Calculated properties

[HSE06 with spin–orbit coupling] trigonal Ba₃In₂WO₉ (barium indium tungsten oxide) (P-3m1), p-type carriers: thermopower S with 1e+18 carriers/cm³ at 600 K = 788 μV K⁻¹, thermopower S with 1e+19 carriers/cm³ at 600 K = 589 μV K⁻¹, thermopower S with 1e+20 carriers/cm³ at 600 K = 392 μV K⁻¹, thermopower S with 1e+21 carriers/cm³ at 600 K = 202 μV K⁻¹
[r²SCAN with spin–orbit coupling] CaLa2B10O19 (C2), holes (remark: The holes are so heavy that they may hop rather than move in bands, which the calculation assumes): thermopower S with 1e+18 carriers/cm³ at 600 K = 884 μV K⁻¹, thermopower S with 1e+19 carriers/cm³ at 600 K = 686 μV K⁻¹, thermopower S with 1e+20 carriers/cm³ at 600 K = 488 μV K⁻¹, thermopower S with 1e+21 carriers/cm³ at 600 K = 292 μV K⁻¹
[HSE06 with spin–orbit coupling] PbHfS3 (Pnma), electrons: thermopower S with 1e+18 carriers/cm³ at 600 K = -630 μV K⁻¹, thermopower S with 1e+19 carriers/cm³ at 600 K = -432 μV K⁻¹, thermopower S with 1e+20 carriers/cm³ at 600 K = -238 μV K⁻¹, thermopower S with 1e+21 carriers/cm³ at 600 K = -87 μV K⁻¹
[r²SCAN with spin–orbit coupling] trigonal ZnS (zinc sulfide) (P3m1), conduction-band electrons: thermopower S with 1e+18 carriers/cm³ at 600 K = -376 μV K⁻¹, thermopower S with 1e+19 carriers/cm³ at 600 K = -190 μV K⁻¹, thermopower S with 1e+20 carriers/cm³ at 600 K = -58 μV K⁻¹